Computed values

When one N2 molecule in densified amorphous SiO2 (at one cell's bottleneck, in a ring of 7 Si and 7 O atoms, centred 1.85 Å from the nearest atom of the undisturbed glass, closest contact N to O 2.38 Å, at the transition state) is calculated with r²SCAN+rVV10 (remark: the glass is a bond-switching model), the net Bader charge on the molecule is -0.05 e, the separation of the bonded atoms in the molecule is 1.111 Å, the maximum displacement d_max of any glass atom is 0.57 Å and the glass strain energy is 1.19 eV.